Calculated properties

CuAl2-type In2Cu (#140), +4.5% [001]/[100] shear strain by HISS → lowest optical-branch frequency at the BZ center (negative for an imaginary mode) 68.83 cm⁻¹